DFT results

* YRh2(100)/perovskite CaSnO3(100) interface: r2SCAN+rVV10 shortest nearest-neighbour distance across the interface 2.12 Å, interface dipole -1.49 eV
* PtSeTe/MoSe2 van der Waals heterostructure: r2SCAN+rVV10 with HSE06 band edges (remark: this method failed a lab check: barrier for holes) valence band offset Ev(bottom layer) − Ev(top layer) -0.734 eV
* Si0.8125Ge0.1875/Si0.5Ge0.5, strained to Si0.75Ge0.25 (001): HSE06+SOC conduction band offset Ec(second layer) − Ec(first layer) 0.193 eV, valence band offset Ev(first layer) − Ev(second layer) -0.298 eV, calculated band gap of the first layer 1.007 eV, calculated band gap of the second layer 0.902 eV
* Ir2Si contact to Si(111), with interfacial B: DFT-r2SCAN interfacial energy γ 0.04 J/m2
* interface between amorphous Nb2O5 and Si: dielectric-dependent PBE0 (remark: a learned potential made the glass; this method failed its lab check) calculated Eg of the dielectric 5.268 eV
* crystalline TaWC2 on an amorphous ZrO2 substrate: DFT-r2SCAN (remark: a learned potential made the glass) vacuum WF of the gate electrode with the dielectric removed 3.851 eV, unrelaxed interfacial separation energy per unit area 1.921 J/m2
* Co(0001)–HfSiO4(100) interface: r2SCAN+rVV10 interface distance d_int 1.84 Å
* interface between amorphous Sc0.6Nd0.4O1.5 and 4H-SiC: dielectric-dependent PBE0 (remark: a learned potential made the glass; 4f levels left out) calculated Eg of the dielectric 5.537 eV
* CuAu3(111)/Pd5B2(100) interface: r2SCAN+rVV10 ideal work of separation 2.75 J/m2, shortest nearest-neighbour distance across the interface 2.58 Å
* Ti(0001) on Re-ended ReB2(0001) (rhenium diboride structure): r2SCAN+rVV10 (remark: this method failed its lab check) ideal work of separation 5.46 J/m2, effective work of adhesion min(W_sep, 2γ_metal) 4.81 J/m2, contact angle θ 0 °
* TaSb2(001)/As2S3(010) interface: r2SCAN+rVV10 (remark: this method failed a lab check: work of separation) ideal work of separation 2.29 J/m2
* crystalline Au3Ni on an amorphous Al2O3 substrate, with 4.5 interfacial O atoms per nm²: DFT-r2SCAN (remark: a learned potential made the glass; this method failed its lab check) effective gate work function φm,eff 6.653 eV
* Y4C5(010)/HgI2(001) interface: r2SCAN+rVV10 (remark: this method failed a lab check: work of separation) ideal work of separation 2.04 J/m2
* single-layer InSe contacted by NbC(100): r2SCAN+rVV10 with HSE06 band edges (remark: this method failed a lab check: a barrier's change between two contacts, against spectra) n-type SBH -0.014 eV, p-type SBH 2.426 eV
* Pd2B on AlGaN2(10-10): r2SCAN with HSE06 band edges (remark: this method failed its lab check) n-type SBH 1.52 eV, p-type SBH 2.67 eV
* Fe(110)–LiTaO3(10−10) interface: r2SCAN+rVV10 (remark: this method failed a lab check: a work of adhesion's change between two substrates) ideal work of separation 1.59 J/m2, effective work of adhesion min(W_sep, 2γ_metal) 1.59 J/m2, contact angle θ 116 °